Rb2ZnSn [Cmcm] | r²SCAN | Zn NQCC (absolute value): 38.2 MHz | highest pure quadrupole resonance frequency of zinc: 11.3 MHz | electric field gradient Vzz at Sn: 1.51 ×10²¹ V/m² | Sn quadrupolar asymmetry parameter ηQ: 0.47
Rb4Np3PuSe8 [R-3m] | r²SCAN+rVV10 | 5f orbital population per Pu atom (occupied states): 5.3 | centre of gravity of the occupied Pu 5f states with respect to the top of the valence band: -1.03 eV | 4p orbital population per Se atom (occupied states): 4.7 | centre of gravity of the occupied Se 4p states with respect to the top of the valence band: -2.86 eV